DFT results

Crystal	Symmetry	System	Functional	Remark	Result	experiment
(100) ZnCu<sub>2</sub>Sr<sub>2</sub>O<sub>2</sub>S<sub>2</sub> surface	I4/mmm	7.9 Å film	DFT-PBEsol	-	computed E<sub>g</sub>^dir 0.821 eV	-
Sn<sub>3</sub>GeSe<sub>4</sub>	Pm	Se-site Te (Te<sub>Se</sub>) (site 1 of 4), 1 in 16	DFT-HSE06	-	computed largest eigenvalue gap in the neighborhood of the Fermi level 1.010 eV; computed HOMO-LUMO energy gap ΔE<sub>HL</sub> 1.010 eV	-
(010) La<sub>3</sub>NPBi surface	P2<sub>1</sub>/m	8.6 Å film	DFT-r2SCAN	-	ionization potential (IP) 3.0 eV	-
(100) CoRh surface	I4<sub>1</sub>/amd	5.4 Å film	DFT-HSE06	-	average DOS within approximately ±0.2 eV of the Fermi level 0.336 states/eV per atom; degree of spin polarisation around E<sub>F</sub> -56.17 %; maximum local spin moment 2.247 μB	-
Sn<sub>3</sub>GeSSe<sub>7</sub>	Cm	nanosheet, 1 layer	r²SCAN+D3(BJ)	doubtful	electron affinity 5.4 eV	-
BiCa<sub>4</sub>Te<sub>2</sub>Br	I4/mmm	-	DFT-PBEsol	without LO-TO splitting	highest-frequency Γ mode without LO–TO splitting 183 cm^-1	-
Mn<sub>4</sub>V<sub>3</sub>Si	R-3m	-	DFT-r2SCAN	doubtful	a-axis lattice constant 4.015 Å; lattice parameter c 19.88 Å	-
(100) SnAu<sub>3</sub>Sb<sub>2</sub> surface	I4/mmm	8.0 Å film	DFT-HSE06	-	computed E<sub>g</sub> 0.0 eV	-
RuOsTiSi	F-43m	-	DFT-r2SCAN	-	average volume per atom 13 Å^3/atom	-
BiKSSe	R3m	neutral S-on-Se antisite (S<sub>Se</sub>), 28-atom cell, from the pure elements	DFT-PBEsol	-	formation enthalpy -0.1 eV	-
Pt2Sn3	P63/mmc	Ga substituting for Sn (10-fold site), 16.7% Ga	DFT-HSE06	-	average DOS within approximately ±0.4 eV of the Fermi level 0.246 states/eV per atom	-
AlB2-type VB2	P6/mmm	(10-11) surface, 15.6 Å film	mBEEF	-	E<sub>vac</sub> − E<sub>F</sub> 4.7 eV	VB2 (P6/mmm): work function 3.98 eV (extrapolated to 0 K from linear high-temperature dependence)
(010) Sn<sub>2</sub>SrCs<sub>2</sub>Se<sub>4</sub> surface	C2/m	8.5 Å film	HISS	doubtful: the cells may differ in a second way, such as a distortion that only some of them made, so their differences needn't come from the stated change	electron affinity 2.5 eV	-
SiO2	C2/c	Re substituting for Si (site 1 of 2), 1 in 18	DFT-HSE06	-	substitutional energy 7.7 eV	-
Sn<sub>2</sub>InMg<sub>7</sub>	I4/mmm	Sn-site Bi (Bi<sub>Sn</sub>), 25% Bi	MS-PBEl	-	average DOS within approximately ±0.4 eV of the Fermi level 0.298 states/eV per atom	-
(11-20) GaPt<sub>3</sub>Sc<sub>4</sub> surface	R-3m	4.6 Å film	DFT-HSE06	-	E<sub>vac</sub> − E<sub>F</sub> 3.6 eV	-
BiAuPd<sub>14</sub>	P4/mmm	neutral Pd monovacancy (V<sub>Pd</sub>) (site 1 of 5), 32-atom cell, from the pure elements	r²SCAN+SOC	-	formation enthalpy 1.2 eV	-
PdPb2	I4/mcm	-	MACE-MPA-0 (machine-learned potential)	-	ΔH<sub>f</sub> -0.2 eV per atom	-
CaBaGeS4	P21/m, #11	point defect Cl_S (site 1 of 3), 1 in 16	DFT-HSE06	-	a-axis lattice constant 6.738 Å; lattice parameter b 6.776 Å; lattice parameter c 8.448 Å; average distance from the dopant site to its nearest neighbor 2.926 Å; per-atom volume change ΔV/V<sub>0</sub> 1.187 %	-
W<sub>2</sub>Ta	I4/mmm	neutral N interstitial (N<sub>i</sub>), 27-atom cell, W-rich	DFT-HSE06	doubtful: it includes the strain energy of another functional's geometry	formation enthalpy -1.5 eV	-
Y5S6	C2/m	(010) surface, 11.5 Å film	DFT-PBEsol	-	E<sub>vac</sub> − E<sub>F</sub> 3.0 eV	-
(10-10) Cu<sub>4</sub>Ti<sub>3</sub>Ge<sub>2</sub> surface	P-62m	10.6 Å film	r²SCAN+rVV10	-	average DOS within approximately ±0.2 eV of the Fermi level 0.610 states/eV per atom	-
Mo2V3Co	R-3m	-	PET-OMat-S (machine-learned potential)	-	average volume per atom 14 Å^3/atom	-
Nb4Ru5Zn	P4/mmm	(110) surface, 8.9 Å film	DFT-r2SCAN	-	E<sub>vac</sub> − E<sub>F</sub> 4.5 eV	-